First-principles data

Crystal; Symmetry; Theory; Result
Cl2PtS2; C2/m; r2SCAN+rVV10; stiffness coefficient c46 -9.1 GPa
MgMo2O10P2; P-1; r2SCAN+U; bulk modulus B_0 109 GPa